r2SCAN+D4 predicts that barium hexaferrite (Fe$_{12}$BaO$_{19}$) (remark: the highest of several in any direction; with PBEsol+U's ε∞) has a zone-center LO phonon frequency of 673 cm-1. PBE+U gives double perovskite WMgBa$_{2}$O$_{6}$ (remark: the highest of several) a zone-center LO phonon frequency of 676 cm-1. LDA gives CdCl2 (R-3m) (remark: the highest of several in any direction) a zone-center LO phonon frequency of 237 cm-1. PBEsol gives rhombohedral CrBr$_{3}$ (remark: the highest of several in any direction) a zone-center LO phonon frequency of 307 cm-1.